PET-OMAD-S (machine-learned potential) predicts that monoclinic Al₂InYN₄ (C2/m, monoclinic) has a heat of formation of -0.98 eV atom⁻¹.
GGA-PBE gives moissanite-6H (silicon carbide) (P63mc configuration 2 prior to optimization) (remark: doubtful: it includes the strain energy of another functional's geometry) a heat of formation of -0.25 eV atom⁻¹. As measured, it has a formation enthalpy of -65.2 kJ/mol, or -0.338 eV/atom (6H, 298 K).
PBE+D4 gives monoclinic Cu₇LiO₄ (C2/m, monoclinic) (remark: doubtful: it includes the strain energy of another functional's geometry) a heat of formation of -0.54 eV atom⁻¹.
rev-vdW-DF2 predicts that monoclinic Sn₂Ge₂SSe₇ (Cm, monoclinic) has a heat of formation of -0.23 eV atom⁻¹.
SevenNet-l3i5 (machine-learned potential) predicts that orthorhombic SnGe₇ (Pmm2, orthorhombic) has a heat of formation of 0.01 eV atom⁻¹.
PBE+U gives orthorhombic W₂VCsO₉ (Cccm, orthorhombic) a heat of formation of -2.27 eV atom⁻¹.
GGA-PBE predicts that trigonal SnMgO₂ (P3m1, trigonal) has a heat of formation of -1.76 eV atom⁻¹.
vdW-DF2 gives RuFe (Cmmm) (remark: doubtful: it includes the strain energy of another functional's geometry) a heat of formation of 0.42 eV atom⁻¹.